Simulation summary

HfRuNiSi2 (I-4m2), (100) surface, 7.6 Å film; r2SCAN+rVV10; work function 4.67 eV
Hf6GaSb2 (P-62m), (10-10) surface, 19.4 Å film; optB86b-vdW; work function 4.05 eV
orthorhombic Pd₃Sb₂ (010) (Ibam), thickness t = 5.4 Å; DFT-LDA; work function 4.45 eV
WGe2 (Pnma), (001) surface, 17.1 Å film; DFT (r2SCAN); work function 4.06 eV
ClEuO₃Ti, (100)-oriented film, thickness ≈ 9 Å, S substituted for the outermost O; DFT (PBEsol); work function 6.45 eV
hexagonal BaRuY₃ (101̄0) (P6₃/mmc), thickness t = 20.2 Å; r2SCAN+rVV10+SOC; work function 2.79 eV
orthorhombic Al₂Sn₂Sr₃ (100) (Immm), thickness t = 4.5 Å; hybrid DFT (HSE06); work function 2.82 eV
MnAl2Ge, (001) film, about 8 Å thick (on the ordered crystal's own axes), with Tl for the outermost Al; DFT (r2SCAN) (remark: doubtful); work function 3.48 eV
Au₃In, (001)-oriented film, thickness ≈ 10 Å, Sb substituted for the outermost In; DFT (r2SCAN); work function 4.63 eV
monoclinic N₆YZr₅ (010) (C2/m), thickness t = 4.9 Å; DFT (r2SCAN); work function 2.95 eV
CeAgPb (P63mc), (10-10) surface, 8.4 Å film; DFT (r2SCAN); work function 4.39 eV
tetragonal BrCa₂FeO₃ (P4/nmm), atomically thin sheet, 2 layers thick; rVV10 (remark: not the ground state); work function 5.14 eV
AlAu₂, (001)-oriented film, thickness ≈ 11 Å, Ag substituted for the outermost Au; hybrid DFT (HSE06); work function 3.92 eV
orthorhombic MnRu₃ (001) (Pmmn), thickness t = 9.2 Å; TASK; work function 4.20 eV
tetragonal Cu₃Pt (100) (I4/mmm), thickness t = 5.6 Å; r2SCAN+D3(BJ)+SOC; work function 4.86 eV
trigonal Au₃CuIn₂Sn₃ (112̄0) (P3m1), thickness t = 9.2 Å; r2SCAN+SOC; work function 4.42 eV
orthorhombic Rh₃TiZr₂ (001) (Immm), thickness t = 21.9 Å; DFT (r2SCAN); work function 3.88 eV
monoclinic As₄Fe (001) (C2/m), thickness t = 13.9 Å; optPBE-vdW; work function 4.97 eV
Ru4FeIr4 (I4/mmm), (101) surface, 3.4 Å film; hybrid DFT (HSE06) (remark: doubtful); work function 4.79 eV
CaAg2GeSi (I4mm), (100) surface, 8.5 Å film; DFT-LDA; work function 4.25 eV
orthorhombic MoPt₃ (110) (Pmmm), thickness t = 6.8 Å; HSEsol; work function 5.53 eV
MgTiAu4 (Cmmm), (010) surface, 8.6 Å film; DFT (r2SCAN); work function 4.97 eV
tetragonal Cu₈P (100) (I4/mmm), thickness t = 7.6 Å; HISS; work function 4.51 eV
tetragonal LaPdRhSi₂ (100) (I4̄m2), thickness t = 8.3 Å; DFT (r2SCAN); work function 3.99 eV
Co3PtPd (R3m), (11-20) surface, 7.9 Å film; DFT (PBEsol); work function 4.78 eV
tetragonal Hf₂Pt₃ (001) (I4/mmm), thickness t = 21.8 Å; hybrid DFT (HSE06); work function 5.22 eV
tetragonal Ga₂MnPd₃ (110) (P4/mmm), thickness t = 8.9 Å; hybrid DFT (HSE06); work function 4.59 eV
monoclinic Hf₂S₅TaTe (Cm), atomically thin sheet, 2 layers thick; rVV10 (remark: doubtful); work function 4.95 eV
monoclinic In₃Se₄ (010) (C2/m), thickness t = 9.9 Å; DFT (r2SCAN); work function 4.66 eV
tetragonal RuV₇ (100) (I4/mmm), thickness t = 6.3 Å; hybrid DFT (HSE06); work function 4.91 eV
tetragonal AgCa₂Y (110) (P4mm), thickness t = 12.9 Å; DFT (r2SCAN); work function 2.93 eV
Hf2PbC (P63/mmc), (11-20) surface, 6.7 Å film; DFT (PBEsol); work function 3.57 eV